Simulation summary

monoclinic Al$_2$Ga$_2$N$_3$P [Cm, monoclinic]; PET-MAD-S 1.6 (machine-learned potential); Voigt–Reuss–Hill shear modulus: 87.72 GPa; polycrystalline Young's modulus (Hill): 222.1 GPa; maximum zone-centre vibrational frequency of the computational cell: 644.4 cm^-1; mixing energy relative to Ga$_4$N$_3$P and Al$_4$N$_3$P in the Cm structure: -29.42 meV per atom; ν (Hill average): 0.266; empirical Vickers hardness estimate: 13.25 GPa
trigonal BaSi$_2$, under biaxial strain of -2.25% in the (11$\bar{2}$0) plane, other dimensions fixed; DFT-r2SCAN; e-ph coupling constant: 0.378; conduction-electron mean free path at 300 K: 8.920 nm
rhombohedral Ga$_4$InAl$_2$N$_7$ [R3m, rhombohedral]; DFT-PBEsol; heat of formation: -0.4 eV/atom
Mg2CdBN3 [P63/mmc]; DFT-PBEsol; heat of formation: -0.6 eV/atom
rhombohedral Ca$_2$Pd$_3$Si [R$\bar{3}$m, rhombohedral], ε$_{biax}$ = +1% in the (11$\bar{2}$0) plane; PET-OMat-S (machine-learned potential); lowest optical phonon frequency at Γ (imaginary shown as negative): 80.94 cm^-1
orthorhombic GaIn$_4$P$_2$As$_3$ [Imm2, orthorhombic]; SOGGA11; lowest optical phonon frequency at Γ (imaginary shown as negative): 24.23 cm^-1
tetragonal AgZnAsO$_4$ [I$\bar{4}$, tetragonal]; DFT-r2SCAN; electron effective mass m*: 0.35 m_e
monoclinic Zn$_2$Si$_2$P$_2$SbAs [C2, monoclinic]; SCAN (remark: doubtful: it includes the strain energy of another functional's geometry); heat of formation: -0.2 eV/atom
LaCoP [I41md], +0.8% biaxial strain in the (001) plane; DFT-PBEsol; atomic volume: 18 Å³/atom
rhombohedral ordered Si$_{0.3}$Ge$_{0.7}$ [R3m, rhombohedral], ε$_{biax}$ = +2% in the (0001) plane; DFT-PBEsol; strain-induced change in total energy: 9.545 meV per atom; mean in-plane stress σ$_∥$ (positive = tensile): 3.342 GPa
Ti3MoRu2 [P4/mmm]; DFT-PBEsol; atomic volume: 15 Å³/atom
orthorhombic Ca$_2$SnO$_4$ [Pbam, orthorhombic], ε$_{biax}$ = -1.5% in the (001) plane; DFT-r2SCAN; lowest optical phonon frequency at Γ (imaginary shown as negative): 110.3 cm^-1
orthorhombic TiWTaC$_3$ [Imm2, orthorhombic]; DFT-HSE06; calculated electronic band gap: 0.0 eV
trigonal BaRhPO$_6$ [P312, trigonal]; optPBE-vdW; atomic volume: 14 Å³/atom
trigonal Al$_2$WO$_6$ [P$\bar{3}$1m, trigonal], ε$_{biax}$ = -2.4% in the (0001) plane; DFT-PBEsol; low-frequency dielectric constant: 21
tetragonal V$_3$Mo$_5$ [P4/mmm, tetragonal], external pressure of 16 GPa; MS-PBEl (remark: doubtful: the average over energy may be far from the value at the Fermi level itself, and can even change the other way); density of states within about 0.2 eV of the Fermi energy: 0.513 states/eV per atom